DFT results

At the LDA level, a neutral N-on-As antisite in Al4NP2As in Cm (32-atom cell, from the pure elements) (remark: doubtful: it includes the strain energy of another functional's geometry) shows an energy of formation of -0.75 eV.
At the GAM level, tetragonal intermetallic Ru₂CoAl₃ in P4/nmm shows an electronic density of states near the Fermi level (within about 0.4 eV) of 0.750 states/eV per atom.
According to HISS, a Co dopant on an In site in spinel CdIn₂O₄ (with 12.5% cobalt) has a calculated widest gap in the density of states around E_F of 3.631 eV and a calculated gap between the highest occupied and lowest unoccupied levels of 3.631 eV.
According to PBEsol+DMFT, the (110) face of monoclinic magnesium scandium manganese sulfide (Mg₂Sc₂MnS₆) in C2/m (film 10.4 angstroms in thickness) has a calculated energy gap of 1.75 eV.
At the PET-OMat-S+D3(BJ) (machine-learned potential) level, Pb substituting for Co in AuCoS2 in P63/mmc (1 in 8) shows a substitution energy of 2.85 eV.
According to v2-sregTM, monoclinic intermetallic Sr₃Al₂Sn₄ (010) in C2/m (film 6.8 angstroms in thickness) has a vacuum work function of 3.31 eV.
At the r²SCAN level, the (010) face of monoclinic magnesium beryllium telluride (MgBe₂Te₃) in Cc (film 18.9 angstroms in thickness) shows a surface energy σ of 0.40 J/m2.
According to GGA-PBEsol, monoclinic Ti₃C₂N in C2/m has an electronic density of states near the Fermi level (within about 0.4 eV) of 0.261 states/eV per atom.
At the PET-OMat-S (machine-learned potential) level, tetragonal PdRhNi₂AsP in P4mm shows an arithmetic mean of the Voigt and Reuss shear moduli of 40.45 GPa, a Young's modulus E in the Hill approximation of 113.0 GPa, a C11 of 214.9 GPa, a C12 of 160.7 GPa, a C13 of 147.7 GPa and a C33 of 322.1 GPa.
At the r²SCAN level, the (11-20) surface of Pt2NiCu5 in R3m (6.6 Å film) (remark: doubtful) shows a spin polarization ratio near the Fermi energy of -14.01 %.
According to r²SCAN+D3(BJ), monoclinic HfTi₂Te₄Se₂ in C2/c has a V/N of 26.7 A^3/atom.
According to LDA, an Al dopant on a Zn site (site 1 of 2) in tetragonal intermetallic Mg₈LaZn₄ in I4/mmm (sublattice concentration 1/16) (remark: doubtful: it includes the strain energy of another functional's geometry) has a substitution energy of 0.06 eV.
At the GGA-PBEsol level, Ba3PtPd4Au4 in P2 shows an E_form of -0.58 eV per atom.
At the r²SCAN level, Ge substituting for Bi in a sheet of SnBiSbTe4 (1 in 4) shows an a of 4.327 Å, a lattice parameter b of 7.541 Å, a thickness d from the bottommost to the topmost atom of 11.22 Å, a mean dopant–neighbour distance over the 6 closest atoms of 3.061 Å and an areal strain based on area per atom of -2.187 %.
According to r²SCAN, a neutral vacant K site in monoclinic potassium aluminum sulfide (KAlS₂) in C2 (pure-element reservoirs, 32-atom supercell) has an energy of formation of 4.11 eV.
According to r²SCAN, tetragonal Na₂Cd₂AsP in P-4m2 has a Θ_D (elastic) of 289.7 K.
According to GGA-PBEsol, SrCu4Ga4 in I4/m has an electronic density of states near the Fermi level (within about 0.2 eV) of 0.206 states/eV per atom, an arithmetic mean of the Voigt and Reuss shear moduli of 33.80 GPa, a Young's modulus E in the Hill approximation of 89.40 GPa, a C11 of 117.3 GPa, a C12 of 90.66 GPa and a C13 of 35.78 GPa.
According to GGA-PBEsol, a neutral In-on-Ni antisite (site 2 of 2) in hexagonal nickel indium antimonide (Ni₆InSb) in P-6m2 (supercell of 24 atoms) has an electronic density of states near the Fermi level (within about 0.4 eV) of 0.729 states/eV per atom.
At the GGA-PBEsol level, the (010) surface of BaMg2S3 in Immm (12.9 Å film) shows an EA of 3.08 eV.
At the HSE06 level, Sr3Mg2In9 in C2/m shows an electronic density of states near the Fermi level (within about 0.4 eV) of 0.342 states/eV per atom.
At the r²SCAN level, tetragonal intermetallic Ti₂Ru (100) in I4/mmm (film 4.6 angstroms in thickness) shows a surface energy σ of 2.82 J/m2.
At the r²SCAN+SOC level, a Pb dopant on an In site in D022 Pd₃In (sublattice concentration 1/8) shows an electronic density of states near the Fermi level (within about 0.4 eV) of 0.454 states/eV per atom.
At the r²SCAN level, cubic intermetallic Li₂PtAl (110) in F-43m (film 12.7 angstroms in thickness) shows an average nearest-neighbour interatomic distance of 2.539 Å, an extent of the slab's atomic coordinates along the surface normal of 11.12 Å and a smallest interatomic separation of 2.440 Å.
At the r²SCAN level, a (100) film of ZrRh2 (about 11 Å thick, with Ru for the outermost Rh) shows a calculated energy gap of 0.00 eV.
At the HSE06 level, a Br dopant on a Se site (next to 6 Pb) in rhombohedral lead tin selenide (PbSnSe₂) in R-3m (sublattice concentration 1/16) shows a calculated gap between the highest occupied and lowest unoccupied levels of 0.000 eV.
According to r²SCAN, monoclinic intermetallic ZnAl₃ (010) in C2/m (film 7.0 angstroms in thickness) has a surface energy σ of 0.98 J/m2.
At the PET-OMAD-S (machine-learned potential) level, the neutral Hf self-interstitial in hexagonal Hf₃B₂Bi in P6₃/mmc (pure-element reservoirs, 36-atom supercell) shows an energy of formation of 4.59 eV.
At the GGA-PBEsol level, MgSc2Se4 in P-42m shows a C44 of 12.33 GPa, a ν_VRH of 0.350, a v_L (polycrystal) of 3.259 km s⁻¹, a shear sound speed (polycrystalline) of 1.563 km s⁻¹ and a Θ_D (elastic) of 171.7 K.
At the GGA-PBEsol level, HfTa2Co4Ge2Si2 in Immm shows a V/N of 13.3 A^3/atom.
According to GGA-PBEsol, a neutral Sc vacancy in ScRh4Ga3 in R-3m (32-atom cell) has an electronic density of states near the Fermi level (within about 0.4 eV) of 0.227 states/eV per atom.
At the HSE06 level, cubic intermetallic NbCoPb in F-43m shows an average electron effective mass of 0.80 m_e.
According to DD-RSH-CAM, a vanadium dopant on an Ag site in chalcopyrite AgAlSe₂ in I-42d (with 25% vanadium) has a total magnetic moment per cell of 4 Bohr magnetons and a maximum local spin moment of 3.139 Bohr magnetons.